{"formula": "Mg6Bi2PN", "sg": "Fm-3m", "xc": "r2SCAN", "mass per unit volume [g/cc]": 5.07, "signed distance to the hull of all other phases (positive above) [meV atom⁻¹]": 35, "cohesive energy [eV per atom]": 2.87}
{"formula": "DyTl₃", "sg": "Pm3̄m, No. 221", "xc": "r2SCAN", "cell volume per atom [Å³/atom]": 26.2}